| Formula | Symmetry | Method | Transverse speed of sound in a polycrystal [km/s] | Elastic Debye temperature [K] |
|---|---|---|---|---|
| Lu2AsPO8 | I-4m2 | PET-OMAD-S (machine-learned potential) | 2.895 | 418.5 |
| ScAlIr2 | P4/mmm | DFT (PBEsol) | 2.779 | 376.9 |
| Lu3ScS3O4 | Amm2 | MACE-MPA-0+D3(BJ) (machine-learned potential) | 2.551 | 343.0 |
| BeCu2GeSe3S | Cm | DFT (PBEsol) | 2.571 | 320.0 |